With PBEsol, we obtain for Ga2CrTeO8 (Cmmm) (under biaxial strain of +1.2% in the (001) plane) a density of states within about 0.4 eV of the Fermi energy of 0.188 states/eV per atom, a spin polarization P close to the Fermi level of 89.65 %, a maximum spin magnetic moment on a single atom of 1.962 Bohr magnetons and an average in-plane normal stress (+ tensile, − compressive) of 4.008 GPa. With MS2, we obtain for AgBiTe$_2$ (silver bismuth telluride) (R$\bar{3}$m) (initialized in the R$\bar{3}$m phase) a density of states within about 0.4 eV of the Fermi energy of 0.223 states/eV per atom.